Computed values

## Ga2La (space group P6/mmm), spin-orbit: if heavy
phonons alone in r²SCAN, at 300 K results
intrinsic (phonon-limited) resistivity ρe-ph at T = 300 K (r²SCAN plus SOC correction, if any): 53.43 μΩ cm
electron λ_mfp (300 K, r2SCAN, any SOC correction applied): 3.9 nm